Task: estimate the DFT-r2SCAN result for a defect pair of a H interstitial and interstitial O in A-type La$_{2}$O$_{3}$ (charge state +1, at the O site with 6 La neighbors at 2.73 Å) (remark: such values missed their lab check, which had only other elements).
Answer: initial-state La 3d binding-energy shift from the perfect crystal (one atom 2.0 Å from the defect's centre) -0.05 eV, initial-state La 3d binding-energy shift from the perfect crystal (one atom 2.3 Å from the defect's centre) 0.15 eV, initial-state La 3d binding-energy shift from the perfect crystal (one atom 3.0 Å from the defect's centre) 0.15 eV, initial-state La 3d binding-energy shift from the perfect crystal (one atom 3.2 Å from the defect's centre) 0.02 eV, initial-state La 3d binding-energy shift from the perfect crystal (one atom 4.1 Å from the defect's centre) 0.23 eV and initial-state La 3d binding-energy shift from the perfect crystal (one atom 4.3 Å from the defect's centre) 0.16 eV